Simulation summary

InAl2GaAs3Sb [P1], P1-ordered, unlike-pair fraction 54%; DFT-r2SCAN; relative energy taking the Cm atomic ordering with 54% unlike-species pairs as zero -5.364 meV atom⁻¹